formula, space group, system, functional, result
Y₅AgSe₈, "F-43m, cubic", at T = 600 K, r²SCAN+rVV10, median mean free path of heat-carrying phonons 19 nm; median group speed of heat-conducting phonon modes 1.7 km/s; median phonon lifetime (heat-carrying modes) 8.7 ps
strontium digermanide, "Pnma, orthorhombic", -, r2SCAN meta-GGA, Frohlich constant for electrons 0.586; polaron binding energy for electrons 9.7 meV; polaron effective mass m*_p (electron) 0.49 mₑ; Fröhlich polaron coupling constant for holes 0.435; binding energy E_pol of a hole polaron 7.3 meV; m_pol (holes) 0.30 mₑ
Ba₃ZrF₁₀, "Cmcm, orthorhombic", at T = 300 K, r2SCAN meta-GGA, median mean free path of heat-carrying phonons 2.2 nm; median group speed of heat-conducting phonon modes 2.0 km/s; median phonon lifetime (heat-carrying modes) 1.6 ps
AlGeP, P3m1, -, r2SCAN meta-GGA, specific heat at constant volume at 298 K 0.491 J/(g K)